r2SCAN predicts that Nb₃Mo₃SnSi (space group R3, no. 146) has a ρλ along the worst axis of 22.7 ×10⁻¹⁶ Ω m².
r2SCAN predicts that Lu₄PuN₅ (space group I4/mmm, no. 139) has a magnetic moment per atom of 0.00 μB per atom.